* TiCuSiAs in P4/nmm: optB86b-vdW formation energy -0.49 eV/atom
* calcium copper nickel oxide CaCu3Ni4O12 in Im-3: DFT-r2SCAN density 6.04 g/cm³, energy above competing phases 6 meV/atom, cohesive energy 4.47 eV/atom, states at Fermi level 0.14 per eV per atom
* calcium platinum germanide Ca2Pt2Ge in C2/c: DFT-r2SCAN bulk modulus 85 GPa
* scandium iron silicide ScFe4Si2 in Pnnm: DFT-r2SCAN bulk modulus 139 GPa